CCSD(T) with measured sublimation enthalpies gives the reaction Ru(CH2CHCHCH2)(PhEt)(g) + 16 CH3CH(CH3)OH(g) → Ru(s) + 16 CH3C(CH3)O(g) + 12 CH4(g) (PhEt: ethylbenzene) a 298 K reaction enthalpy of -1.57 eV. CCSD(T) with measured sublimation enthalpies predicts that the overall ALD reaction MoBr4(g) + 2 Al(CH3)3(g) → Mo(s) + 2 Al(CH3)Br2(g) + 2 C2H6(g) has a 298 K reaction enthalpy of -5.68 eV.